Computed values

Compound; System; Functional; Spin magnetic moment within the atom-centered spheres of the TiH at 102.74 fs into the trajectory [μB]; Spin magnetic moment within the atom-centered spheres of the TiH at 131.24 fs into the trajectory [μB]
initially clean TiN(100) with 5.6 H atoms added per nm²; recoil ejection of TiH from the surface, kick along the outward normal to the group TiH as a whole, which has 4 Ti-N and 1 Ti-H bonds to the surface and whose Ti lies 2.19 Å below the highest atom, 0.71 nm² cell at 0 K, one trajectory after a recoil of 8.847 eV; r2SCAN molecular dynamics; 2.05; 2.07